First-principles data

HfCoSi (Pnma, orthorhombic), (001) in-plane biaxial strain of -2.4% | BLYP | density of states N(E) averaged over approximately E_F ± 0.4 eV: 0.683 states/eV per atom
SrSbAsO6 (P-31c, trigonal) | DFT (PBEsol) | ε_s: 9.8
IrMn (P4/mmm, tetragonal), biaxially strained by +1.5% in the (001) plane, cell otherwise fixed | HISS | calculated band-gap energy: 0.00 eV
Re2IrNi3Ga2 (P-4m2, tetragonal) | DFT (PBEsol) (remark: without LO-TO splitting) | highest-frequency Γ mode without LO–TO splitting: 253 1/cm